Calculated properties

Fm-3m HfN(100) on Pm-3m Ca3PN(110) | r²SCAN+rVV10 with HSE06 band edges (remark: this method failed a lab check: a barrier's change between two metals on one substrate) | Schottky barrier height for electrons: 0.881 eV | Schottky barrier height for holes: 0.737 eV
I4/mmm Cs2HgO2(110) on I-42d CuGaS2(101) | r²SCAN+rVV10 | ideal work of separation (W_sep): 0.557 J m⁻² | shortest distance across the interface: 1.91 angstrom | interface dipole potential step ΔV: -2.37 eV
trigonal SrZn2P2(10-11) covered by monoclinic LaNbO4(110), coincidence cell 2 | r²SCAN+rVV10 with HSE06 band edges | valence-band offset (LaNbO4 minus SrZn2P2): -3.75 eV | conduction-band offset (LaNbO4 minus SrZn2P2): 0.0627 eV
film of orthorhombic PtO2(100) on cubic Ge(110) | r²SCAN+rVV10 | ideal work of separation (W_sep): 3.13 J m⁻² | shortest distance across the interface: 1.81 angstrom | interface dipole potential step ΔV: 2.01 eV
film of TiSi2(021) (Cmcm) on rhombohedral KDyS2(0001) | r²SCAN+rVV10 | shortest distance across the interface: 3.33 angstrom | interface dipole potential step ΔV: 2.87 eV
film of body-centered tetragonal In(101) on olivine-type BeAl2O4(100) | r²SCAN+rVV10 (remark: this method failed a lab check: work of separation) | ideal work of separation (W_sep): 1.17 J m⁻²
I-43d Cu15Si4(100) on I-42m V3S(110) | r²SCAN+rVV10 | ideal work of separation (W_sep): 2.79 J m⁻² | shortest distance across the interface: 2.34 angstrom | ΔΦ (Cu15Si4 relative to V3S): 1.16 eV
film of hexagonal TaSi2(10-11) on orthorhombic Ca2Ge(001) | r²SCAN+rVV10 | shortest distance across the interface: 2.40 angstrom | interface dipole potential step ΔV: 2.24 eV